Calculated properties

We ran LDA on TaZn3 in P-6m2 and found that its density of states within about 0.4 eV of the Fermi level is 0.518 states/eV per atom.

When orthorhombic Pd3Sn in #59 is calculated with r²SCAN, the density of states within about 0.4 eV of the Fermi level is 0.384 states/eV per atom.